Task: estimate the DFT-r2SCAN result for an O atom (neighbours Zn at 1.86 Å (which has 3 O), Zn at 1.92 Å (4 O), In at 2.11 Å (5 O); 3.58 Å from the defect) at an O vacancy (charge +1; the missing O was bonded to 2 Ga and 1 Zn; nearest metals Ga at 1.8 Å, Ga at 1.8 Å, Zn at 2.1 Å, Zn at 2.9 Å and Zn at 3.6 Å) in low-density a-InGaZnO4 model with ρ = 5.24 g·cm⁻³ (remark: a learned potential made the glass; the structure isn't a minimum in HSE06; this form is never the stable one in HSE06).
Answer: local s spin magnetization inside the PAW sphere 0.004 electrons and np↑ − np↓ within the atomic PAW sphere 0.061 electrons

Q: What does LAK on r2SCAN geometries give for a Ga atom (neighbours O at 1.83, 1.86, 1.88 and 1.89 Å; nearest metal Ga at 2.85 Å; 1.79 Å from the defect) at an O vacancy (charge +1; the missing O was bonded to 3 Ga; nearest metals Ga at 1.8 Å, Ga at 1.8 Å, Ga at 1.9 Å, Ga at 3.4 Å and Ga at 3.5 Å) in amorphous Ga2O3 (remark: a learned potential made the glass; this form is never the stable one in HSE06)?
A: The local s spin magnetization inside the PAW sphere is 0.000 electrons, the np↑ − np↓ within the atomic PAW sphere is 0.002 electrons and the spin-up minus spin-down d occupation in the atom's PAW sphere is 0.006 electrons.

Q: What does LAK on r2SCAN geometries give for an In atom (neighbours O at 2.08, 2.12, 2.14, 2.23 and 2.25 Å; nearest metal Ga at 3.09 Å; 5.1 Å from the defect) at an O vacancy (charge +1; the missing O was bonded to 3 Ga; nearest metals Ga at 1.8 Å, Ga at 2.2 Å, Ga at 2.2 Å, Ga at 2.7 Å and Ga at 3.4 Å) in amorphous In-Ga-O with In:Ga = 1:5 (remark: a learned potential made the glass; this form is never the stable one in HSE06)?
A: The local s spin magnetization inside the PAW sphere is 0.002 electrons, the np↑ − np↓ within the atomic PAW sphere is 0.000 electrons and the spin-up minus spin-down d occupation in the atom's PAW sphere is 0.001 electrons.

Q: What does HSE06 on r2SCAN geometries give for an O atom (neighbours Ga at 1.83 Å (which has 4 O), Ga at 1.87 Å (4 O), Zn at 2.02 Å (4 O); 1.45 Å from the defect) at an O vacancy (charge +1; the missing O was bonded to 2 Ga and 1 Zn; nearest metals Ga at 1.6 Å, Zn at 1.9 Å, Ga at 2.5 Å, Ga at 3.0 Å and In at 3.5 Å) in amorphous indium gallium zinc oxide with an atomic ratio of In:Ga:Zn = 1:3:2 (remark: a learned potential made the glass; it may ionize in a larger cell; this form is never the stable one in HSE06)?
A: The local s spin magnetization inside the PAW sphere is 0.013 electrons and the np↑ − np↓ within the atomic PAW sphere is 0.038 electrons.

Q: What does DFT-r2SCAN give for a Zn atom (neighbours O at 1.88, 1.92 and 1.97 Å; nearest metal In at 3.00 Å; 2.42 Å from the defect) at an O vacancy (charge +1; the missing O was bonded to 1 In and 2 Zn; nearest metals Zn at 1.9 Å, In at 2.0 Å, Zn at 2.4 Å, Zn at 2.8 Å and In at 3.4 Å) in amorphous In-Ga-Zn oxide (In:Ga:Zn = 1:1:2) (remark: a learned potential made the glass; this form is never the stable one in HSE06)?
A: The local s spin magnetization inside the PAW sphere is 0.005 electrons, the np↑ − np↓ within the atomic PAW sphere is 0.007 electrons and the spin-up minus spin-down d occupation in the atom's PAW sphere is 0.008 electrons.

Q: What does DFT-r2SCAN give for an In atom (neighbours O at 2.04, 2.16, 2.16 and 2.17 Å; nearest metal Ga at 3.41 Å; 2.03 Å from the defect) at an O vacancy (charge +1; the missing O was bonded to 3 In; nearest metals In at 2.0 Å, In at 2.0 Å, In at 2.4 Å, Ga at 3.2 Å and In at 3.5 Å) in amorphous In-Ga-O with In:Ga = 1:1 (remark: a learned potential made the glass; this form is never the stable one in HSE06)?
A: The local s spin magnetization inside the PAW sphere is 0.046 electrons, the np↑ − np↓ within the atomic PAW sphere is 0.025 electrons and the spin-up minus spin-down d occupation in the atom's PAW sphere is 0.006 electrons.

Task: estimate the DFT-r2SCAN result for an In atom (neighbours O at 2.09, 2.16, 2.19 and 2.32 Å; nearest metal Zn at 3.16 Å; 2.14 Å from the defect) with the most spin in its sphere at an O vacancy (charge +1; the missing O was bonded to 1 In and 3 Zn; nearest metals In at 2.1 Å, Zn at 2.2 Å, Zn at 2.5 Å, Zn at 2.7 Å and Zn at 3.3 Å) in amorphous indium gallium zinc oxide with an atomic ratio of In:Ga:Zn = 3:1:1 (remark: a learned potential made the glass; it may ionize in a larger cell; this form is never the stable one in HSE06).
Answer: local s spin magnetization inside the PAW sphere 0.119 electrons, np↑ − np↓ within the atomic PAW sphere 0.045 electrons and spin-up minus spin-down d occupation in the atom's PAW sphere 0.002 electrons

Q: What does DFT-r2SCAN give for a Zn atom (neighbours O at 1.91, 1.97 and 2.00 Å; H at 1.64 Å; nearest metal Zn at 2.72 Å; 1.64 Å from the defect) at an O vacancy holding one H (charge 0; as H on metal; the missing O was bonded to 1 In and 3 Zn; nearest metals Zn at 2.0 Å, Zn at 2.2 Å, Zn at 2.3 Å, In at 2.4 Å and Zn at 2.7 Å) in amorphous In-Zn-O with In:Zn = 1:2 (remark: a learned potential made the glass; it may ionize in a larger cell; this form is never the stable one in HSE06)?
A: The local s spin magnetization inside the PAW sphere is 0.003 electrons, the np↑ − np↓ within the atomic PAW sphere is 0.005 electrons and the spin-up minus spin-down d occupation in the atom's PAW sphere is 0.002 electrons.

Task: estimate the DFT-r2SCAN result for an In atom (neighbours O at 2.05, 2.13, 2.14, 2.21, 2.34 and 2.41 Å; nearest metal In at 3.09 Å; 5.46 Å from the defect) at an O vacancy (charge +1; the missing O was bonded to 2 In and 1 Ga; nearest metals Ga at 1.9 Å, In at 2.1 Å, In at 2.7 Å, Ga at 3.5 Å and Ga at 3.5 Å) in amorphous In-Ga oxide (In:Ga = 1:2) (remark: a learned potential made the glass; this form is never the stable one in HSE06).
Answer: local s spin magnetization inside the PAW sphere 0.001 electrons, np↑ − np↓ within the atomic PAW sphere 0.001 electrons and spin-up minus spin-down d occupation in the atom's PAW sphere 0.001 electrons

Q: What does DFT-r2SCAN give for an H atom (neighbours Zn at 1.72 Å (which has 4 O), Zn at 1.78 Å (4 O), In at 2.43 Å (5 O); nearest O at 2.49 and 2.52 Å) at interstitial H (charge 0; as H on metal; nearest metals Zn at 1.7 Å, Zn at 1.8 Å, In at 2.4 Å, Zn at 3.2 Å and In at 3.3 Å) in amorphous In-Zn-O with In:Zn = 1:1 (remark: a learned potential made the glass; the structure isn't a minimum in HSE06; this form is never the stable one in HSE06)?
A: The local s spin magnetization inside the PAW sphere is 0.119 electrons.

Task: estimate the LAK on r2SCAN geometries result for an In atom (neighbours O at 2.06, 2.14, 2.15, 2.18, 2.27 and 2.43 Å; nearest metal Zn at 3.11 Å; 4.31 Å from the defect) at an O vacancy (charge +1; the missing O was bonded to 3 Ga; nearest metals Ga at 1.7 Å, Ga at 2.7 Å, Ga at 3.2 Å, Zn at 3.3 Å and Zn at 3.4 Å) in amorphous In-Ga-Zn oxide (In:Ga:Zn = 1:2:1) (remark: a learned potential made the glass; this form is never the stable one in HSE06).
Answer: local s spin magnetization inside the PAW sphere 0.002 electrons, np↑ − np↓ within the atomic PAW sphere 0.000 electrons and spin-up minus spin-down d occupation in the atom's PAW sphere 0.000 electrons

Q: What does DFT-r2SCAN give for a Zn atom (neighbours O at 1.93, 1.94, 1.96 and 2.28 Å; nearest metal Zn at 2.84 Å; 2.06 Å from the defect) at an O vacancy (charge +1; the missing O was bonded to 1 Ga and 3 Zn; nearest metals Zn at 1.9 Å, Zn at 2.0 Å, Zn at 2.1 Å, Ga at 2.1 Å and Ga at 3.2 Å) in amorphous Ga-Zn oxide (Ga:Zn = 1:1) (remark: a learned potential made the glass; this form is never the stable one in HSE06)?
A: The local s spin magnetization inside the PAW sphere is 0.014 electrons, the np↑ − np↓ within the atomic PAW sphere is 0.015 electrons and the spin-up minus spin-down d occupation in the atom's PAW sphere is 0.007 electrons.

Q: What does LAK on r2SCAN geometries give for a Zn atom (neighbours O at 1.94, 1.94, 2.07 and 2.20 Å; nearest metal Ga at 3.12 Å; 2.19 Å from the defect) at an O vacancy (charge +1; the missing O was bonded to 3 Ga and 1 Zn; nearest metals Ga at 1.6 Å, Zn at 2.2 Å, Ga at 2.5 Å, Ga at 2.5 Å and Ga at 3.2 Å) in amorphous Ga-Zn-O with Ga:Zn = 5:1 (remark: a learned potential made the glass; this form is never the stable one in HSE06)?
A: The local s spin magnetization inside the PAW sphere is 0.001 electrons, the np↑ − np↓ within the atomic PAW sphere is 0.001 electrons and the spin-up minus spin-down d occupation in the atom's PAW sphere is 0.007 electrons.

Q: What does LAK on r2SCAN geometries give for an O atom (neighbours In at 2.02 Å (which has 4 O), In at 2.10 Å (6 O), In at 2.12 Å (4 O); 3.11 Å from the defect) at an O vacancy (charge +1; the missing O was bonded to 3 In and 1 Ga; nearest metals In at 2.1 Å, In at 2.1 Å, Ga at 2.4 Å, In at 2.6 Å and In at 3.6 Å) in amorphous In-Ga oxide (In:Ga = 3:1) (remark: a learned potential made the glass; it may ionize in a larger cell; this form is never the stable one in HSE06)?
A: The local s spin magnetization inside the PAW sphere is 0.005 electrons and the np↑ − np↓ within the atomic PAW sphere is 0.040 electrons.

Q: What does HSE06 on r2SCAN geometries give for a Zn atom (neighbours O at 1.97, 2.00, 2.05, 2.08 and 2.15 Å; nearest metal Zn at 2.78 Å; 4.03 Å from the defect) at interstitial H (charge 0; as H on metal; nearest metals Zn at 1.7 Å, Zn at 1.7 Å, Zn at 2.6 Å, Zn at 3.3 Å and Ga at 3.4 Å) in amorphous indium gallium zinc oxide with an atomic ratio of In:Ga:Zn = 1:3:6 (remark: a learned potential made the glass; the structure isn't a minimum in HSE06; this form is never the stable one in HSE06)?
A: The local s spin magnetization inside the PAW sphere is -0.005 electrons, the np↑ − np↓ within the atomic PAW sphere is -0.003 electrons and the spin-up minus spin-down d occupation in the atom's PAW sphere is 0.012 electrons.

Task: estimate the LAK on r2SCAN geometries result for an In atom (neighbours O at 2.04, 2.12, 2.13, 2.20 and 2.31 Å; nearest metal Zn at 3.18 Å; 4.33 Å from the defect) at interstitial H (charge 0; as H on metal; nearest metals Zn at 1.7 Å, Zn at 2.0 Å, In at 3.1 Å, Ga at 3.1 Å and Zn at 3.3 Å) in amorphous In-Ga-Zn oxide (In:Ga:Zn = 2:1:2) (remark: a learned potential made the glass; the structure isn't a minimum in HSE06; this form is never the stable one in HSE06).
Answer: local s spin magnetization inside the PAW sphere -0.002 electrons, np↑ − np↓ within the atomic PAW sphere 0.000 electrons and spin-up minus spin-down d occupation in the atom's PAW sphere 0.002 electrons

Q: What does DFT-r2SCAN give for a Zn atom (neighbours O at 1.94, 1.95 and 2.00 Å; nearest metal Ga at 2.94 Å; 2.58 Å from the defect) at an O vacancy (charge +1; the missing O was bonded to 2 Ga and 2 Zn; nearest metals Ga at 2.2 Å, Ga at 2.3 Å, Zn at 2.4 Å, Zn at 2.6 Å and Ga at 3.5 Å) in amorphous Ga-Zn oxide (Ga:Zn = 2:1) (remark: a learned potential made the glass; this form is never the stable one in HSE06)?
A: The local s spin magnetization inside the PAW sphere is 0.018 electrons, the np↑ − np↓ within the atomic PAW sphere is 0.022 electrons and the spin-up minus spin-down d occupation in the atom's PAW sphere is 0.014 electrons.

Task: estimate the DFT-r2SCAN result for an In atom (neighbours O at 2.15, 2.16, 2.17 and 2.23 Å; nearest metal Zn at 2.95 Å; 1.94 Å from the defect) with the most spin in its sphere at an O vacancy (charge +1; the missing O was bonded to 4 In; nearest metals In at 1.9 Å, In at 2.1 Å, In at 2.4 Å, In at 2.9 Å and In at 3.7 Å) in amorphous In-Zn-O with In:Zn = 5:1 (remark: a learned potential made the glass; it may ionize in a larger cell; this form is never the stable one in HSE06).
Answer: local s spin magnetization inside the PAW sphere 0.096 electrons, np↑ − np↓ within the atomic PAW sphere 0.059 electrons and spin-up minus spin-down d occupation in the atom's PAW sphere 0.006 electrons

Task: estimate the DFT-r2SCAN result for an In atom (neighbours O at 2.03, 2.06, 2.14 and 2.17 Å; nearest metal In at 3.16 Å; 2.7 Å from the defect) at an O vacancy (charge +1; the missing O was bonded to 2 In, 1 Ga and 1 Zn; nearest metals Ga at 2.0 Å, Zn at 2.5 Å, In at 2.7 Å, In at 3.1 Å and In at 3.6 Å) in amorphous In-Ga-Zn oxide (In:Ga:Zn = 3:2:1) (remark: a learned potential made the glass; it may ionize in a larger cell; this form is never the stable one in HSE06).
Answer: local s spin magnetization inside the PAW sphere 0.005 electrons, np↑ − np↓ within the atomic PAW sphere 0.003 electrons and spin-up minus spin-down d occupation in the atom's PAW sphere 0.003 electrons

Task: estimate the DFT-r2SCAN result for a Ga atom (neighbours O at 1.82, 1.84, 1.88 and 1.88 Å; nearest metal Ga at 2.83 Å; 4.14 Å from the defect) at an O vacancy (charge +1; the missing O was bonded to 1 Ga and 2 Zn; nearest metals Ga at 1.8 Å, Zn at 2.1 Å, Zn at 2.3 Å, Zn at 3.2 Å and Ga at 3.4 Å) in amorphous Ga-Zn-O with Ga:Zn = 1:2 (remark: a learned potential made the glass; it may ionize in a larger cell; this form is never the stable one in HSE06).
Answer: local s spin magnetization inside the PAW sphere 0.005 electrons, np↑ − np↓ within the atomic PAW sphere 0.003 electrons and spin-up minus spin-down d occupation in the atom's PAW sphere 0.001 electrons

Task: estimate the DFT-r2SCAN result for an H atom (neighbours Zn at 1.76 Å (which has 5 O); nearest O at 2.26 and 2.46 Å) with the most spin in its sphere at interstitial H (charge 0; as H on metal; nearest metals Zn at 1.8 Å, Ga at 2.6 Å, Ga at 2.7 Å, Ga at 2.9 Å and Zn at 3.1 Å) in amorphous indium gallium zinc oxide with an atomic ratio of In:Ga:Zn = 2:3:1 (remark: a learned potential made the glass; this form is never the stable one in HSE06).
Answer: local s spin magnetization inside the PAW sphere 0.270 electrons

Q: What does LAK on r2SCAN geometries give for a Zn atom (neighbours O at 1.91, 1.94, 1.96 and 2.04 Å; nearest metal Zn at 3.13 Å; 2.82 Å from the defect) at an O vacancy holding two H (charge +1; as two H on metals; the missing O was bonded to 2 Ga and 1 Zn; nearest metals Ga at 1.7 Å, Zn at 1.8 Å, Ga at 2.9 Å, Zn at 3.5 Å and Zn at 3.5 Å) in amorphous Ga-Zn-O with Ga:Zn = 1:5 (remark: a learned potential made the glass; this form is never the stable one in HSE06)?
A: The local s spin magnetization inside the PAW sphere is -0.001 electrons, the np↑ − np↓ within the atomic PAW sphere is -0.001 electrons and the spin-up minus spin-down d occupation in the atom's PAW sphere is 0.001 electrons.

Q: What does DFT-r2SCAN give for an O atom (neighbours Zn at 1.86 Å (which has 4 O), Zn at 1.89 Å (4 O), In at 2.05 Å (3 O); 3.53 Å from the defect) at an O vacancy (charge +1; the missing O was bonded to 2 In and 2 Zn; nearest metals In at 2.0 Å, Zn at 2.1 Å, In at 2.2 Å, Zn at 2.6 Å and Ga at 3.6 Å) in amorphous In-Ga-Zn oxide (In:Ga:Zn = 5:1:6) (remark: a learned potential made the glass; this form is never the stable one in HSE06)?
A: The local s spin magnetization inside the PAW sphere is 0.003 electrons and the np↑ − np↓ within the atomic PAW sphere is 0.049 electrons.

Q: What does HSE06 on r2SCAN geometries give for a Zn atom (neighbours O at 1.90, 2.06, 2.09 and 2.10 Å; H at 1.72 Å; nearest metal Zn at 2.86 Å; 1.72 Å from the defect) at interstitial H (charge 0; as H on metal; nearest metals Zn at 1.7 Å, Zn at 2.0 Å, Zn at 2.0 Å, Zn at 2.7 Å and Zn at 3.1 Å) in amorphous In-Zn oxide (In:Zn = 1:3) (remark: a learned potential made the glass; the structure isn't a minimum in HSE06; this form is never the stable one in HSE06)?
A: The local s spin magnetization inside the PAW sphere is 0.008 electrons, the np↑ − np↓ within the atomic PAW sphere is 0.009 electrons and the spin-up minus spin-down d occupation in the atom's PAW sphere is 0.055 electrons.

Task: estimate the HSE06 on r2SCAN geometries result for an In atom (neighbours O at 2.07, 2.11, 2.12 and 2.29 Å; H at 2.40 Å; nearest metal Zn at 2.90 Å; 1.94 Å from the defect) at an O vacancy holding one H (charge 0; as H on metal; the missing O was bonded to 2 In, 1 Ga and 1 Zn; nearest metals Zn at 1.9 Å, In at 1.9 Å, Zn at 2.7 Å, In at 2.7 Å and In at 3.5 Å) in amorphous indium gallium zinc oxide with an atomic ratio of In:Ga:Zn = 4:1:1 (remark: a learned potential made the glass; it may ionize in a larger cell; this form is never the stable one in HSE06).
Answer: local s spin magnetization inside the PAW sphere 0.062 electrons, np↑ − np↓ within the atomic PAW sphere 0.044 electrons and spin-up minus spin-down d occupation in the atom's PAW sphere 0.012 electrons

Task: estimate the HSE06 on r2SCAN geometries result for an In atom (neighbours O at 2.10, 2.11, 2.21, 2.25 and 2.35 Å; nearest metal Zn at 3.09 Å; 2.03 Å from the defect) at an O vacancy holding one H (charge 0; as H on metal; the missing O was bonded to 3 In; nearest metals In at 2.0 Å, In at 2.0 Å, In at 2.7 Å, In at 3.4 Å and In at 3.5 Å) in amorphous In-Zn-O with In:Zn = 2:1 (remark: a learned potential made the glass; it may ionize in a larger cell; this form is never the stable one in HSE06).
Answer: local s spin magnetization inside the PAW sphere 0.027 electrons, np↑ − np↓ within the atomic PAW sphere 0.021 electrons and spin-up minus spin-down d occupation in the atom's PAW sphere 0.007 electrons

Q: What does DFT-r2SCAN give for an O atom (neighbours Zn at 1.96 Å (which has 5 O), Zn at 1.96 Å (4 O), In at 2.18 Å (6 O), In at 2.33 Å (5 O); 2.32 Å from the defect) at interstitial H (charge 0; as H on metal; nearest metals Zn at 1.7 Å, In at 2.1 Å, Zn at 2.6 Å, In at 2.8 Å and In at 3.0 Å) in amorphous indium gallium zinc oxide with an atomic ratio of In:Ga:Zn = 2:1:1 (remark: a learned potential made the glass; the structure isn't a minimum in HSE06; this form is never the stable one in HSE06)?
A: The local s spin magnetization inside the PAW sphere is 0.004 electrons and the np↑ − np↓ within the atomic PAW sphere is 0.133 electrons.